Calculated properties

formula, system, theory, remark, result
corundum (aluminum(III) oxide), "barium at the aluminum position (Ba_{Al}), defect charge -1, Ba in a relaxed off-site position, scattering by free carriers excluded, 1e20 defects per cm³, mean over crystal directions", HSE06 (partly with r2SCAN force constants) + T-matrix and Boltzmann transport, the same calculation in r2SCAN missed its lab check on dopants that give free carriers, lattice thermal conductivity at 300 K (with only the defect's mass change) 28.0 W/(m K)
amorphous oxide of Ga and Zn in the atomic ratio 1:2, "Zn atom (bonded to 4 O; 3.01 Å from the defect) at interstitial H (charge -1; as a hydroxyl; nearest metals Ga at 2.4 Å, Zn at 2.5 Å, Zn at 2.5 Å, Zn at 2.6 Å and Zn at 3.0 Å)", LAK on r2SCAN geometries, "such values missed their lab check; a learned potential made the glass; it may ionize in a larger cell; metals trap two of the electrons, and in HSE06 such forms are almost never as stable as charge +1", quadrupole coupling C_Q of ⁶⁷Zn -9.0 MHz
dissociative attachment process e + (COF)2 → O + CFCFO⁻ in the gas phase, parent molecule: oxalyl fluoride, B2GP-PLYP-D3(BJ)//ωB97X-D3(BJ), not checked against measurements, thermochemical threshold energy at 0 K 5.36 eV
the reaction MoCl2* + H* → MoCl* + HCl* on Mo(110), -, harmonic transition-state theory on optB88-vdW//rev-vdW-DF2, "the same calculation in rev-vdW-DF2 missed its lab check on barriers; probably too high; only an estimate, as no saddle converged", "log10 of the forward rate constant in s⁻¹ (200 °C, per site at unit coverages) -17.0; log10 of the forward rate constant in s⁻¹ (300 °C, per site at unit coverages) -11.2; log10 of the forward rate constant in s⁻¹ (400 °C, per site at unit coverages) -7.1; log10 of the backward rate constant in s⁻¹ (300 °C, per site at unit coverages) 9.3"
clean TiN(100) vs. a-SiO2 with 4.1 OH/nm², "initial uptake of RuO4 after the inhibitor butanethiol (100 Pa; a full layer wherever it stays), under 10 Pa of precursor", transition-state theory on rev-vdW-DF2//r2SCAN+rVV10 (no better than guessing on published processes), "this method missed its lab check on sticking probabilities; first steps on ideal surfaces, not a film's selectivity; one patch of a glass that a learned potential made; the limits are for a further step that takes 1 s or no time; the slab has a lower form; this approach missed its lab check on selectivity; uptake on TiN(100) is rough", lower limit of log10 of the uptake rate on TiN(100) over that on SiO2 (150 °C) -2.7; lower limit of log10 of the uptake rate on TiN(100) over that on SiO2 (250 °C) -2.0; lower limit of log10 of the uptake rate on TiN(100) over that on SiO2 (350 °C) -1.6; upper limit of log10 of the uptake rate on TiN(100) over that on SiO2 (150 °C) 9.8; upper limit of log10 of the uptake rate on TiN(100) over that on SiO2 (250 °C) 10.3; upper limit of log10 of the uptake rate on TiN(100) over that on SiO2 (350 °C) 10.7
brookite TiO2 with 2 Al substituting for Ti and 1 O vacancy per 16 formula units, "lowest-energy config. found, stress σ = 0, s.g. P1", HSE06 on r2SCAN+rVV10 geometries, not checked against measurements; the brookite cell's phonons weren't tested, calculated band gap 4.0 eV
adsorbed layer of Cl atoms on Co/Si-terminated CoSi2(110), 1.21 nm² surface supercell, RPBE//rev-vdW-DF2, not checked against measurements, "mean formation energy per adsorbate (0.8 per nm², against Cl2(g)) -1.61 eV; mean formation energy per adsorbate (3.3 per nm², against Cl2(g)) -1.56 eV; mean formation energy per adsorbate (4.9 per nm², against Cl2(g)) -1.52 eV; mean formation energy per adsorbate (6.6 per nm², against Cl2(g)) -1.49 eV; mean formation energy per adsorbate (8.2 per nm², against Cl2(g)) -1.43 eV; mean formation energy per adsorbate (9.9 per nm², against Cl2(g)) -1.38 eV"
one Cl atom replacing one O atom in amorphous In-Ga oxide (In:Ga atomic ratio 1:2), "where the host O had bonds of 1.83 Å to Ga and 2.06 and 2.15 Å to In, Fermi level at the bottom of the conduction band, with respect to 1/2 Cl2 and 1/2 O2", HSE06 (relaxed in HSE06), a learned potential made the glass; not checked against measurements; one site in one model, formation energy (charge +1) 2.35 eV; formation energy (charge -1) 2.96 eV
intermediate in the gas-phase reaction RhCl(CO)2 + Si2Cl6 → Rh(SiCl3)(CO)2 + SiCl4, "multiplicity 1, with Rh–Cl (breaking) and Rh–Si (forming) as its only reacting bonds", r2SCAN-D4//ωB97X-D3(BJ), not checked against measurements, enthalpy at 298 K relative to the separated reactants -123.1 kJ/mol
MoOCl4 on an amorphous HfO2 film surface with [OH] = 6.7 nm⁻², "coverage 0.84 per nm², reacted: split into MoOCl3 (on O) and Cl (on Hf), 1 Mo-Cl bond opened", r2SCAN+rVV10, "not checked against measurements; one small patch, and a learned potential made the glass; other products may be lower", reactive adsorption energy from the gas (negative if exothermic) -2.23 eV
amorphous oxide of In and Ga in the atomic ratio 2:1, "O atom (bonded to 1 In and 2 Ga at 1.84 to 2.07 Å), undefected host, quenched structure no. 1", LAK on r2SCAN geometries, such values missed their lab check; a learned potential made the glass, quadrupole coupling C_Q of ¹⁷O 4.90 MHz
Sc substituting for Al at the Σ3 (112)[1-10] symmetric tilt grain boundary in L12 Al3Sc, 0.61 solute atoms per nm², r2SCAN, -, "shortest Sc-Al distance 2.88 Å; shortest Sc-Sc distance 2.99 Å; Bader charge of the Sc solute 1.22 e; expansion normal to the boundary, relative to the clean one 0.01 Å"